DFT results

Mg₃Mn₂(CN₂)₅ [#12], (100)-oriented surface, against: CdTe by band alignment (HSE06, as a correction to r²SCAN+rVV10) -> conduction-band discontinuity with respect to CdTe (HSE06 hybrid functional, lowest-energy surface) 2.61 eV, HSE06 valence band offset (hole barrier) from CdTe at the most stable surface -0.39 eV, lowest carrier injection barrier from CdTe calculated with the HSE06 hybrid functional -0.39 eV